Calculated properties

formula & space group & case & functional & remark & result \\
\hline
MgV2Cl6 & C2/m & sheet, 2 layers & HSE06+D3(BJ) & not the ground state & electron effective mass m* 0.88 m0 \\
GeNbPt & Pnma & - & DFT-HSE06 & - & ΔE$_f$ -0.69 eV/atom \\
CNi$_6$Zn$_2$ (111) surface & Fm$\bar{3}$m & 4.2-Å-thick slab & DFT-r2SCAN & - & work function 5.13 eV \\
Mo$_2$NbSe$_8$W & Cm & neutral tungsten on the molybdenum site (W$_\text{Mo}$) (site 2 of 2), vs. pure elements, 24 atoms/cell & rVV10 & - & formation energy E$_f$ 0.41 eV \\
matlockite-type BaFI & P4/nmm & (100) surface, 9.2 Å film & DFT-r2SCAN & - & E$_{vac}$ − E$_{CBM}$ 0.98 eV \\
CaCl$_8$Cu$_2$Sr & I422 & - & PET-OMat-S (machine-learned potential) & - & Voigt–Reuss–Hill shear modulus 11.91 GPa; Young's modulus (Voigt–Reuss–Hill average) 32.23 GPa; Γ-point frequency of the computational cell's topmost phonon branch 271.3 cm⁻¹; alloy formation enthalpy from the I4/mcm parent compounds SrCuCl$_4$ and CaCuCl$_4$ 1.808 meV per atom; Poisson's ratio (Voigt–Reuss–Hill average) 0.353; speed of sound (longitudinal, polycrystalline) 4.140 km s⁻¹ \\
Ag$_4$Al$_2$La (100) surface & I4/mmm & 10.4-Å-thick slab & MS-B86bl & doubtful: it includes the strain energy of another functional's geometry & surface energy per unit area 1.07 J m⁻² \\
NTaTi$_3$ & Pm$\bar{3}$m & neutral vacant tantalum site (Va$_\text{Ta}$), vs. pure elements, 40 atoms/cell & r2SCAN+D3(BJ) & - & formation energy E$_f$ 2.37 eV \\
Cd$_2$SSe$_5$Zn$_4$ & Cm & - & PET-OMat-S (machine-learned potential) & - & Debye temperature (elastic) 241.7 K \\
AlBiO$_3$ & Pnma & - & SevenNet-l3i5 (machine-learned potential) & - & ΔE$_f$ -2.08 eV/atom \\
Ge$_7$Si$_2$Sn$_3$ & C2 & neutral germanium on the silicon site (Ge$_\text{Si}$), vs. pure elements, 36 atoms/cell & SevenNet-0 (machine-learned potential) & - & formation energy E$_f$ -0.04 eV \\
Mg$_5$Sc$_3$ & Cmmm & neutral vacant magnesium site (Va$_\text{Mg}$) (site 3 of 3), 32-atom host supercell, Mg-rich regime & DFT-PBEsol & - & formation energy E$_f$ 1.55 eV \\